Computed values

- TaNbRh4Al6 (I4/mmm, tetragonal): optB86b-vdW E_form -0.79 eV atom⁻¹
- HfAuAl (P6_3/mmc, hexagonal): WC mean atomic volume 17.7 Å³ per atom
- Ni5Ag (Cmmm, orthorhombic), at the lattice parameters of Ni5In: r2SCAN meta-GGA electronic density of states near the Fermi level (within about 0.2 eV) 1.271 states/eV per atom, spin polarization ratio near the Fermi energy -76.31 %, highest spin magnetic moment among all atomic sites 0.788 μ_B
- Ti2ZnAl3 (P6_3/mmc, hexagonal): DFT (PBEsol) (remark: without LO-TO splitting) highest Γ-point phonon frequency 535 cm⁻¹
- ordered NbGa0.5Al1.5 (R-3m, rhombohedral), pressure: 6 GPa: HSE06 hybrid DFT (remark: without LO-TO splitting) highest Γ-point phonon frequency 569 cm⁻¹
- Ba3MoO6 (C2/m, monoclinic): DFT (PBEsol) harmonic average of the effective mass of holes over crystal directions 1.772 m₀, Hill shear modulus 21.70 GPa, VRH Young's modulus 60.64 GPa, VRH Poisson's ratio 0.397, aggregate compressional wave velocity V_P 4.570 km/s
- SrPdAuSi2 (I-4m2, tetragonal), +2.4% uniaxial deformation along [110]: rev-vdW-DF2 mean atomic volume 19.3 Å³ per atom
- ordered ScTe0.5Se0.5 (R3m, rhombohedral): PBEsol+SOC (remark: doubtful: it includes the strain energy of another functional's geometry) E_form -1.45 eV atom⁻¹